Simulation summary

GGA-PBEsol run on hydroxylated (-111) face of monoclinic-phase HfO2 with singly coordinated OH at 2.3 nm⁻² and bridging OH at 2.3 nm⁻², band of the torsion of OH bonded to Hf (one mode per cell) at the reacting site before the step O-H* + Ru(EtCp)(dmpd) → O-Ru(EtCp)* + Hdmpd (dmpd = 2,4-dimethylpentadienyl), 1.3 nm² supercell (remark: not checked against measurements) finished: integrated IR absorption intensity per cell, polarised along the surface normal = 38 km/mol
GGA-PBEsol run on a-InGaZnO4 surface at a coverage of 6.9 OH/nm², band of the symmetric C-H stretch of CH3 bonded to Al (one mode per cell) at the reacting site before the step O-AlMe(OiPr)* + H2O → O-Al(OH)(OiPr)* + CH4 (earlier: AlMe2(OiPr) monomer binds at O-H and loses Me as CH4), 1.2 nm² supercell (remark: not checked against measurements; one small patch, and a learned potential made the glass) finished: integrated IR absorption intensity per cell, polarised along the surface normal = 5.4 km/mol
rev-vdW-DF2 run on a-SiO2 surface at a coverage of 4.1 OH/nm², band of the O-H stretch of hydrogen-bonded OH bonded to Si (the highest in wavenumber of 3 such; one mode per cell) at the reacting site after the step O-H* + SiMe3(OEt) → O-SiMe2(OEt)* + CH4, 1.5 nm² supercell (remark: not checked against measurements; one small patch, and a learned potential made the glass; the product may have lower forms) finished: integrated IR absorption intensity per cell, polarised along the surface normal = 10 km/mol
rev-vdW-DF2 run on β-Si3N4(0001) covered with NH2 (6.0 nm⁻²) and NH (6.0 nm⁻²), band of the scissor of NH2 bonded to Si (7 modes per cell) at the reacting site before the step N-H* + HfI4 → N-HfI3* + HI, 1.5 nm² supercell (remark: not checked against measurements) finished: integrated IR absorption intensity per cell, polarised along the surface normal = 210 km/mol
rev-vdW-DF2 run on bare Ru(0001), band of the symmetric Ru-F stretch of F bonded to three Ru (one mode per cell) at the reacting site before the step F* + SiF3* → SiF4 (earlier: SiF4 dissociates at its bond to F), 1.0 nm² cell (remark: not checked against measurements) finished: integrated IR absorption intensity per cell, polarised along the surface normal = 2.9 km/mol
GGA-PBEsol run on Ir(111) surface with a (2×2) overlayer of O in fcc hollows at 0.25 ML coverage, band of the symmetric Ir-O stretch of OH bonded to two Ir (one mode per cell) at the reacting site after the step RuCp2 → C10H9Ru* + H* (RuCp2 dissociates at a C-H bond of a ring), 1.0 nm² supercell (remark: not checked against measurements; the product may have lower forms) finished: integrated IR absorption intensity per cell, polarised along the surface normal = 2.4 km/mol
GGA-PBEsol run on (2×1)-reconstructed Si(100) surface with each dimer atom capped by a single H, band of the antisymmetric deformation of CH3 bonded to O (6 modes per cell) at the reacting site after the step Si-H* + Hf(OMe)4 → Si-Hf(OMe)3* + MeOH, 1.2 nm² supercell (remark: not checked against measurements; the product may have lower forms; rough, from few k-points) finished: integrated IR absorption intensity per cell, summed over both in-plane polarisations = 29 km/mol
GGA-PBEsol run on hexagonal-phase La2O3(0001), bare, band of the Hf-O stretch of O bonded to Hf and two La (one mode per cell) at the reacting site after the step HfCl4 → HfCl3* + Cl*, 1.2 nm² supercell (remark: not checked against measurements; other bonds also changed, which the equation doesn't show; the product may have lower forms) finished: integrated IR absorption intensity per cell, polarised along the surface normal = 100 km/mol
GGA-PBEsol run on Si0.5Ge0.5(100) with every dimer's Si capped by OH and its Ge by H, the OH groups on alternate sides of the row, band of the Si-O stretch of OH bonded to Si (mixed with the bend of OH bonded to Si; motion of the slab's own bonds; the lower in wavenumber of 2 such; 3 modes per cell) at the reacting site before the step O-H* + SiMe3(NMe2) → O-SiMe3* + HNMe2, 1.2 nm² supercell (remark: not checked against measurements; one random arrangement of the alloy) finished: integrated IR absorption intensity per cell, polarised along the surface normal = 220 km/mol
GGA-PBEsol run on zinc-blende ZnS(110), with one H2S for each top Zn, a third of them split into SH and H, band of the rock of CH3 bonded to Si (mixed with the antisymmetric Si-C stretch of CH3 bonded to Si; the 2nd highest in wavenumber of 3 such; 2 modes per cell) at the reacting site after the step S-H* + SiMe3(NMe2) → S-SiMe3* + HNMe2, 1.2 nm² cell (remark: not checked against measurements; the product may have lower forms) finished: integrated IR absorption intensity per cell, polarised along the surface normal = 1.9 km/mol